Calculated properties

1. a-Si$_{2}$N$_{2}$O terminated by NH$_{2}$ (1.7 nm⁻²), OH (3.4 nm⁻²) and NH (3.4 nm⁻²), O atom (in O4Ru; bonded to Ru, and to Si of the surface; one of 2 alike) of reacted RuO4 (turned into H2NO4Ru (with NH2 from the slab, on Si)), coverage 0.85 per nm²: r²SCAN+rVV10 (remark: one small patch, and a learned potential made the glass; the surface is metastable, as it has a lower form; other products may be lower) interatomic distance between bonded O and Ru atoms 1.98 Å, O(adsorbate)-Si(surface) bond distance 1.65 Å, height along the surface normal, measured from the adsorbate-free slab's topmost heavy atom -0.1 Å
2. hydrogen interstitial near the heterointerface of an amorphous La$_{2}$O$_{3}$ film on amorphous SiO$_{2}$, 1.6 Å into the amorphous La2O3 from interface 2, bonded to 1 La + 1 O at charge +1, bonded to 4 La at charge -1: HISS (remark: one site in one model; shallow levels aren't counted; includes a wider rearrangement of the stack; its depth differs with its charge) stable charge state at the a-La$_{2}$O$_{3}$ VBM 1 e, q at E$_{F}$ = E$_{CBM}$ of amorphous La$_{2}$O$_{3}$ -1 e
3. the aqueous cleavage of the Zr-O bond of ZrF3-OZr(OH)3 (a cluster model of ZrO2) by H3PO4, 3 further explicit waters, etchant at 1 mol/L, a path on which the metal first binds the new group: ωB97M-V/SMD//B3LYP-D4 (remark: this method missed its lab check; the change with temperature is unreliable; the metal has fewer neighbors than in many solids, so may react far more easily than its film; the metal may hold too few waters; ωB97M-V's barriers on metals are below measured ones; forms with a further bridge, which can be much lower, were left out) activation free energy at 80 °C (largest rise from the reactants or any earlier minimum) 43.9 kJ mol⁻¹, log10 of the reaction rate per bond in 1/s from the Eyring equation at 80 °C with 1 M etchant 6.4, activation free energy at 160 °C (largest rise from the reactants or any earlier minimum) 45.2 kJ mol⁻¹, log10 of the reaction rate per bond in 1/s from the Eyring equation at 160 °C with 1 M etchant 7.5
4. hexagonal MoP(10$\bar{1}$0) surface (P$\bar{6}$m2, no. 187), WC-type structure, 16.8 Å slab, cut between atomic planes 1.87 Å apart, with P outermost on one side and Mo on the other, reconstructed in a cell of 6.36 × 6.47 Å, on the side cut with P outermost, for the Mo atom 1.04 Å below the outermost atom: r2SCAN (remark: r2SCAN probably overstates the clean faces' magnetism) q$_{Bader}$ 0.87 e, d$_{min}$(Mo–P), lower of 2 distinct values 2.414 Å, nearest-neighbor Mo–P distance (larger of 2 distinct values) 2.416 Å
5. w-AlN, N-site Sb (SbN), charge +1, spin 1/2, about C3v symmetry, nucleus: Al with 4 N at 1.88 to 1.90 Å, 3.56 Å from the atom with the most spin, mean of 6 alike: DD-PBE0 on HSE06 geometries (remark: the isotropic part lacks core polarization) ²⁷Al Fermi contact coupling A$_{iso}$ -2.33 MHz, ²⁷Al anisotropic hyperfine constant b (A∥ = a + 2b) 0.27 MHz
6. a-Ga-Zn-O (cation ratio Ga:Zn = 1:1), Zn atom (with a share of the trapped electrons; neighbours O at 1.94 and 1.99 Å; nearest metal Zn at 2.38 Å; 1.77 Å from the defect) at an O vacancy (charge 0; the missing O was bonded to 4 Zn; nearest metals Zn at 1.8 Å, Zn at 1.8 Å, Zn at 1.9 Å, Zn at 3.0 Å and Ga at 3.3 Å): HSE06 on r²SCAN geometries (remark: such values missed their lab check; a learned potential made the glass) ⁶⁷Zn NMR quadrupolar coupling parameter C_Q 43.5 MHz, quadrupole asymmetry parameter η 0.63
7. 2H-WS$_{2}$ (P63/mmc) with a substitutional N_S density of 3.7×10²⁰ cm⁻³ (1% of the S sublattice), bulk layered crystal, periodic array of neutral dopants, at the undoped r2SCAN+rVV10 lattice, no spin-orbit coupling: LAK on r²SCAN+rVV10 geometries (remark: not checked against measurements) spectral weight retained by the unfolded band at E$_{F}$ 57 %, N contribution to the band at the Fermi level 8.1 %, projected weight of the undoped band on the atom to be replaced, at the Fermi surface 0.3 %
8. AlN (P63mc) with Tl on 2.78% of the Al sites (1.3×10²¹ cm⁻³), periodic array of neutral dopants, at the undoped r2SCAN lattice, no spin-orbit coupling: r2SCAN (remark: not checked against measurements) impurity potential seen by electrons 0.80 eV from E$_{C}$ at a crystal momentum transfer of 0.63 Å⁻¹ (rms matrix element × V$_{cell}$) 43 eV Å³
9. reaction Mo(PhMe)2* → Mo(PhMe)* + PhMe* on Mo(110) precovered with 1.1 PhMe per nm², 1.75 nm² cell: optB88-vdW//rev-vdW-DF2 (remark: the same calculation in rev-vdW-DF2 missed its lab check on clean surfaces' barriers; the barrier may be far too high, as the path may not begin at the reactant's lowest pose; the path may rise further; only an estimate, as no saddle converged) activation energy (E$_{a}$) relative to the adsorbed reactant state 1.05 eV
10. cubic C (Fd$\bar{3}$m, no. 227), substitutional Al dopant complexed with a C self-interstitial (Al$_{\mathrm{C}}$–C$_{\mathrm{i}}$), charge 0, spin 1/2, about C1 symmetry, nucleus: C with 4 C at 1.50 to 1.56 Å, 2.18 Å from the atom with the most spin: HSE06 smallest-magnitude principal value of the ¹³C hyperfine tensor 41.7 MHz, principal ¹³C hyperfine coupling constant of intermediate magnitude 42.2 MHz, principal ¹³C hyperfine coupling constant of largest magnitude 54.4 MHz, core polarisation term of the ¹³C isotropic HFCC -2.77 MHz
11. Al-doped InAs (F-43m, 2.8×10²⁰ cm⁻³, 1.56% of In sites substituted), periodic array of neutral dopants, at the undoped r2SCAN+rVV10 lattice, no spin-orbit coupling: LAK on r²SCAN geometries (remark: not checked against measurements) doped-to-undoped conduction band velocity ratio at the filling level for one electron per dopant, corrected for supercell band folding 1, unfolded CB spectral weight at E$_{F}$ assuming 1 e⁻ per dopant 100 %, contribution of aluminum orbitals to the conduction band at the hypothetical Fermi surface for one electron per dopant 0.6 %, wavefunction weight of the undoped conduction band on the replaced atom, at the nominal Fermi level for one electron per impurity atom 0.9 %
12. second intermediate in the aqueous cleavage of the Si-N bond of Si(OH)2F-NHSiH3 (a cluster model of silicon nitride) by HO2⁻ (keeping its O-O bond), 3 further explicit waters, etchant at 1 mol/L, associative path; at this point: adduct: B3LYP-D4/C-PCM silicon–nitrogen separation along the bond to the leaving group 1.946 Å